LDA + Kubo-Greenwood on PBEsol geometries gives vacancies created by randomly removing Al atoms in cubic IrAl (Pm-3m) (Al-site fraction 24%, overall site fraction 11.8/100, no phonons, direction-averaged) (remark: not checked against measurements; spin-orbit coupling, which is left out, would probably raise it) a residual resistivity ρ0 of 40.5 μΩ cm and a specific residual resistivity of the defects ρ0/c of 3.4 μΩ cm per % of sites.
r²SCAN + Kubo-Greenwood on PBEsol geometries predicts that randomly distributed substitutional Al on Ta sites in cubic tantalum metal (Im-3m) (12.0 defects per 100 lattice sites, static lattice, directionally averaged) (remark: not checked against measurements) has a residual resistivity ρ0 of 61.5 μΩ cm and a specific residual resistivity of the defects ρ0/c of 5.1 μΩ cm per % of sites.
r²SCAN + Kubo-Greenwood on PBEsol geometries gives randomly placed Si atoms on W sites in WC (P-6m2) (11.8 per 100 lattice sites, or 24% of the W sites, atoms at rest, averaged over directions) (remark: not checked against measurements; the true value may be far higher, owing to localization; some light atoms bonded to each other) a residual resistivity ρ0 of 438 μΩ cm and a specific residual resistivity of the defects ρ0/c of 37 μΩ cm per % of sites.
r²SCAN + Kubo-Greenwood on PBEsol geometries predicts that antisite disorder in Al2Sc (Fd-3m) (long-range order parameter 0.76, where 1 is ordered and 0 random, atoms at rest, averaged over directions) (remark: not checked against measurements) has a residual resistivity ρ0 of 123 μΩ cm.
LDA + Kubo-Greenwood on PBEsol geometries predicts that chemical (antisite) disorder in hexagonal niobium disilicide (P6_222) (long-range order parameter S = 0.90, with 1 fully ordered and 0 fully disordered, static lattice, directionally averaged) (remark: not checked against measurements) has a residual resistivity ρ0 of 152 μΩ cm.
r²SCAN + Kubo-Greenwood on PBEsol geometries predicts that vacancies created by randomly removing Mo atoms in cubic trimolybdenum silicide (Pm-3n) (Mo-site fraction 4%, overall site fraction 3.1/100, no phonons, direction-averaged) (remark: not checked against measurements) has a residual resistivity ρ0 of 65.4 μΩ cm and a specific residual resistivity of the defects ρ0/c of 21 μΩ cm per % of sites.
PBEsol + Kubo-Greenwood gives randomly located nitrogen interstitial defects (N_i) in cubic copper (Fm-3m) (12.0 defects per 100 lattice sites, static lattice, directionally averaged) (remark: not checked against measurements) a residual resistivity ρ0 of 129 μΩ cm and a specific residual resistivity of the defects ρ0/c of 11 μΩ cm per % of sites.
PBEsol + Kubo-Greenwood gives randomly distributed substitutional Al on Ru sites in tetragonal Ru2Al3 (I4/mmm) (Ru-site fraction 8%, overall site fraction 3.0/100, no phonons, direction-averaged) (remark: not checked against measurements; over 15% unsure, as the sampled cells differ) a residual resistivity ρ0 of 101 μΩ cm and a specific residual resistivity of the defects ρ0/c of 34 μΩ cm per % of sites.
r²SCAN + Kubo-Greenwood on PBEsol geometries predicts that Ru20Al80 (amorphous) (static configuration from a melt quench) (remark: this method missed its lab check on glasses; a learned potential made the glass) has a residual resistivity ρ0 of 224 μΩ cm.
PBEsol + Kubo-Greenwood predicts that antisite disorder in ZrSi (Cmcm) (long-range order parameter 0.75, where 1 is ordered and 0 random, atoms at rest, averaged over directions) (remark: not checked against measurements; the lattice partly rebuilt itself on relaxing; a cell changed shape, which a film might not allow) has a residual resistivity ρ0 of 178 μΩ cm.
LDA + Kubo-Greenwood on PBEsol geometries gives chemical (antisite) disorder in tetragonal niobium trialuminide (I4/mmm) (D0_22 structure, long-range order parameter S = 0.00 (1 = ordered, 0 = random), static lattice, orientationally averaged) (remark: not checked against measurements; a cell changed shape, which a film might not allow) a residual resistivity ρ0 of 127 μΩ cm.
r²SCAN + Kubo-Greenwood on PBEsol geometries predicts that Al2Lu (amorphous) (static configuration from a melt quench) (remark: this method missed its lab check on glasses; a learned potential made the glass) has a residual resistivity ρ0 of 137 μΩ cm.
PBEsol + Kubo-Greenwood predicts that randomly located hydrogen interstitial defects (H_i) in tetragonal molybdenum disilicide (I4/mmm) (5.8 defects per 100 lattice sites, static lattice, directionally averaged) (remark: not checked against measurements; the extrapolation to zero broadening is over 20% unsure; may be somewhat high, as the method gives the perfect crystal a resistivity too; the host has few or slow carriers, so it may be off severalfold) has a residual resistivity ρ0 of 11.5 μΩ cm and a specific residual resistivity of the defects ρ0/c of 2.0 μΩ cm per % of sites.
PBEsol + Kubo-Greenwood gives vacancies created by randomly removing Ti atoms in hexagonal trititanium aluminide (P6_3/mmc) (Ti-site fraction 8%, overall site fraction 6.2/100, no phonons, direction-averaged) (remark: not checked against measurements; unreliable and perhaps mostly an artifact, as the method gives even the perfect crystal a sizable resistivity; the host has few or slow carriers, so it may be off severalfold) a residual resistivity ρ0 of 179 μΩ cm and a specific residual resistivity of the defects ρ0/c of 29 μΩ cm per % of sites.
r²SCAN + Kubo-Greenwood on PBEsol geometries predicts that vacancies created by randomly removing Al atoms in tetragonal Al3Hf (I4/mmm) (tetragonal D022, Al-site defect fraction 8%, equivalent to 6.2 in every 100 lattice sites, static atoms, orientationally averaged) (remark: not checked against measurements) has a residual resistivity ρ0 of 112 μΩ cm and a specific residual resistivity of the defects ρ0/c of 18 μΩ cm per % of sites.
PBEsol + Kubo-Greenwood predicts that randomly located boron interstitial defects (B_i) in cubic tungsten (Im-3m) (3.0 defects per 100 lattice sites, static lattice, directionally averaged) (remark: not checked against measurements; spin-orbit coupling, which is left out, would probably raise it) has a residual resistivity ρ0 of 16.8 μΩ cm and a specific residual resistivity of the defects ρ0/c of 5.6 μΩ cm per % of sites.
r²SCAN + Kubo-Greenwood on PBEsol geometries predicts that randomly distributed substitutional Si on Mo sites in tetragonal dimolybdenum nitride (I4_1/amd) (Mo-site fraction 5%, overall site fraction 3.1/100, no phonons, direction-averaged) (remark: not checked against measurements; the perfect host distorts too; even the perfect host changes shape in PBEsol, so it may not keep this structure) has a residual resistivity ρ0 of 79.7 μΩ cm and a specific residual resistivity of the defects ρ0/c of 26 μΩ cm per % of sites.
PBEsol + Kubo-Greenwood gives Mo54Si36C10 (amorphous) (static configuration from a melt quench) (remark: the same calculation in r2SCAN missed its lab check on glasses; a learned potential made the glass) a residual resistivity ρ0 of 178 μΩ cm.
LDA + Kubo-Greenwood on PBEsol geometries gives vacancies created by randomly removing Rh atoms in orthorhombic rhodium silicide (Pnma) (Rh-site fraction 6%, overall site fraction 3.0/100, no phonons, direction-averaged) (remark: not checked against measurements; the host has few or slow carriers, so it may be off severalfold) a residual resistivity ρ0 of 233 μΩ cm and a specific residual resistivity of the defects ρ0/c of 78 μΩ cm per % of sites.
LDA + Kubo-Greenwood on PBEsol geometries predicts that Re2Al (amorphous) (static configuration from a melt quench) (remark: the same calculation in r2SCAN missed its lab check on glasses; not fully relaxed; a learned potential made the glass) has a residual resistivity ρ0 of 158 μΩ cm.
PBEsol + Kubo-Greenwood predicts that vacancies created by randomly removing Ni atoms in trigonal Ni2Al3 (P-3m1) (Ni-site fraction 15%, overall site fraction 6.0/100, no phonons, direction-averaged) (remark: not checked against measurements) has a residual resistivity ρ0 of 32.5 μΩ cm and a specific residual resistivity of the defects ρ0/c of 5.4 μΩ cm per % of sites.
PBEsol + Kubo-Greenwood gives NiAl (amorphous) (static configuration from a melt quench) (remark: the same calculation in r2SCAN missed its lab check on glasses; a learned potential made the glass) a residual resistivity ρ0 of 89.7 μΩ cm.
PBEsol + Kubo-Greenwood gives randomly placed C atoms on Si sites in WSi2 (I4/mmm) (12.2 per 100 lattice sites, or 18% of the Si sites, atoms at rest, averaged over directions) (remark: not checked against measurements; the host has few or slow carriers, so it may be off severalfold; the lattice partly rebuilt itself on relaxing; a cell changed shape, which a film might not allow; some light atoms bonded to each other) a residual resistivity ρ0 of 165 μΩ cm and a specific residual resistivity of the defects ρ0/c of 14 μΩ cm per % of sites.
r²SCAN + Kubo-Greenwood on PBEsol geometries gives chemical (antisite) disorder in cubic scandium trialuminide (Pm-3m) (long-range order parameter S = 0.49, with 1 fully ordered and 0 fully disordered, static lattice, directionally averaged) (remark: not checked against measurements) a residual resistivity ρ0 of 87.4 μΩ cm.
LDA + Kubo-Greenwood on PBEsol geometries predicts that randomly distributed substitutional H on C sites in cubic tantalum monocarbide (Fm-3m) (C-site fraction 24%, overall site fraction 12.0/100, no phonons, direction-averaged) (remark: not checked against measurements) has a residual resistivity ρ0 of 137 μΩ cm and a specific residual resistivity of the defects ρ0/c of 11 μΩ cm per % of sites.
r²SCAN + Kubo-Greenwood on PBEsol geometries gives randomly distributed substitutional Al on Pd sites in trigonal Pd2Al3 (P-3m1) (Pd-site fraction 15%, overall site fraction 6.0/100, no phonons, direction-averaged) (remark: not checked against measurements) a residual resistivity ρ0 of 48.4 μΩ cm and a specific residual resistivity of the defects ρ0/c of 8.1 μΩ cm per % of sites.
r²SCAN + Kubo-Greenwood on PBEsol geometries gives randomly distributed substitutional Si on Ir sites in orthorhombic iridium monosilicide (Pnma) (Ir-site fraction 24%, overall site fraction 12.0/100, no phonons, direction-averaged) (remark: not checked against measurements; the true value may be far higher, owing to localization; part may come from the host's own distortion; a cell changed shape, which a film might not allow) a residual resistivity ρ0 of 427 μΩ cm and a specific residual resistivity of the defects ρ0/c of 36 μΩ cm per % of sites.
LDA + Kubo-Greenwood on PBEsol geometries predicts that randomly placed Si atoms on Rh sites in Rh (Fm-3m) (12.0 per 100 lattice sites, atoms at rest, averaged over directions) (remark: not checked against measurements) has a residual resistivity ρ0 of 44.3 μΩ cm and a specific residual resistivity of the defects ρ0/c of 3.7 μΩ cm per % of sites.
LDA + Kubo-Greenwood on PBEsol geometries gives antisite disorder in Mo3Al (Pm-3n) (long-range order parameter 0.75, where 1 is ordered and 0 random, atoms at rest, averaged over directions) (remark: not checked against measurements) a residual resistivity ρ0 of 116 μΩ cm.
PBEsol + Kubo-Greenwood predicts that TaSi2 (amorphous) (static configuration from a melt quench) (remark: the same calculation in r2SCAN missed its lab check on glasses; such Si-rich glasses come out far too low; a learned potential made the glass) has a residual resistivity ρ0 of 179 μΩ cm.
LDA + Kubo-Greenwood on PBEsol geometries predicts that Rh80N20 (amorphous) (static configuration from a melt quench) (remark: the same calculation in r2SCAN missed its lab check on glasses; some light atoms bonded to each other; a learned potential made the glass) has a residual resistivity ρ0 of 94.0 μΩ cm.
PBEsol + Kubo-Greenwood gives vacancies created by randomly removing Si atoms in orthorhombic platinum silicide (Pnma) (Si-site fraction 12%, overall site fraction 6.0/100, no phonons, direction-averaged) (remark: not checked against measurements; the perfect host distorts too; part may come from the host's own distortion; a cell changed shape, which a film might not allow) a residual resistivity ρ0 of 115 μΩ cm and a specific residual resistivity of the defects ρ0/c of 19 μΩ cm per % of sites.